compound; space group; system; method; remark; result
ZrTa₂MoB₄; Pmm2, no. 25; -; rev-vdW-DF2; -; density of states N(E) averaged over approximately E_F ± 0.2 eV 0.214 states/eV per atom
LiO; P4₂/mmc, no. 131; constrained to the AgO lattice; WC; -; "density of states N(E) averaged over approximately E_F ± 0.2 eV 1.250 states/eV per atom; Fermi-surface average of v_F 2.263 10⁵ m/s"
Co₂PtPdSi₂; P4mm, no. 99; +0.75% uniaxial strain parallel to [110]; hybrid DFT (HSE06); -; "density of states N(E) averaged over approximately E_F ± 0.2 eV 0.348 states/eV per atom; energy relative to the unstrained structure 0.582 meV/atom; longitudinal stress in uniaxial tension (+) or compression (−) 2.060 GPa"
AuIn₂Ga; R3m, no. 160; -; AM05; -; "density of states N(E) averaged over approximately E_F ± 0.2 eV 0.346 states/eV per atom; Fermi-surface average of v_F 10.93 10⁵ m/s"
Nb₂Ta; C2/m, no. 12; +1% uniaxial strain parallel to [100]; rev-vdW-DF2; -; "density of states N(E) averaged over approximately E_F ± 0.2 eV 1.448 states/eV per atom; Fermi-surface average of v_F 4.617 10⁵ m/s; energy relative to the unstrained structure 0.772 meV/atom; longitudinal stress in uniaxial tension (+) or compression (−) 1.169 GPa"
SrAlSi2; P-3m1; on the lattice of LaAlSi2; hybrid DFT (HSE06); doubtful; density of states N(E) averaged over approximately E_F ± 0.2 eV 0.187 states/eV per atom
Ti2C; P-3m1; -; DFT (PBEsol); -; "density of states N(E) averaged over approximately E_F ± 0.2 eV 0.753 states/eV per atom; Drude plasma energy ħω_p averaged over directions 3.367 eV; basal-plane Drude plasma energy ħω_p 3.729 eV; Drude plasma frequency for light polarized along c 2.492 eV; product of resistivity and electron mean free path, averaged over directions 14.32 10⁻¹⁶ Ω m²; product of resistivity and electron mean free path in the ab plane 11.67 10⁻¹⁶ Ω m²"
HfV2C; Cmmm; on the lattice of HfTi2C; LAK; doubtful: the cells may be in different spin or electronic states, so their differences needn't come from the stated change; "density of states N(E) averaged over approximately E_F ± 0.2 eV 0.679 states/eV per atom; Fermi-surface average of v_F 2.827 10⁵ m/s"
Ta₃Ni; Pm3̄n, no. 223; -; DFT-LDA; -; density of states N(E) averaged over approximately E_F ± 0.2 eV 0.974 states/eV per atom
CuAl2-type Ta₂Ni; -; +3% biaxial strain parallel to (001), zero out-of-plane strain; BEEF-vdW; -; "density of states N(E) averaged over approximately E_F ± 0.2 eV 1.031 states/eV per atom; energy relative to the unstrained structure 41.16 meV/atom; average in-plane normal stress (+ tensile, − compressive) 13.14 GPa"
LaNiPdAs₂; I4̄m2, no. 119; +1.5% biaxial strain parallel to (110), zero out-of-plane strain; DFT (PBEsol); -; "density of states N(E) averaged over approximately E_F ± 0.2 eV 0.420 states/eV per atom; energy relative to the unstrained structure 6.263 meV/atom; average in-plane normal stress (+ tensile, − compressive) 3.518 GPa"
GaAl2NAs2; Imm2; -; DFT (PBEsol); -; "density of states N(E) averaged over approximately E_F ± 0.2 eV 0.038 states/eV per atom; G_VRH 49.04 GPa; E_VRH 124.6 GPa; Poisson's ratio (Hill) 0.271; polycrystalline longitudinal sound velocity 5.957 km/s; polycrystalline transverse sound velocity 3.341 km/s"
W₂Cr₃Mo; Amm2, no. 38; -; AM05; -; density of states N(E) averaged over approximately E_F ± 0.2 eV 0.660 states/eV per atom
SrCaMn₄Ge₄; Cmmm, no. 65; -; HSEsol; -; "density of states N(E) averaged over approximately E_F ± 0.2 eV 0.284 states/eV per atom; spin polarization near E_F -29.98 %; largest local spin magnetic moment μ_spin 4.250 μ_B"
RhTeS₂; C2/m, no. 12; -; N12; -; "density of states N(E) averaged over approximately E_F ± 0.2 eV 0.306 states/eV per atom; Fermi-surface average of v_F 5.983 10⁵ m/s; G_VRH 14.56 GPa; E_VRH 41.60 GPa; Poisson's ratio (Hill) 0.428; polycrystalline longitudinal sound velocity 4.406 km/s"
Zr2CAs; R3m; -; hybrid DFT (HSE06); -; "density of states N(E) averaged over approximately E_F ± 0.2 eV 0.423 states/eV per atom; Fermi-surface average of v_F 4.656 10⁵ m/s"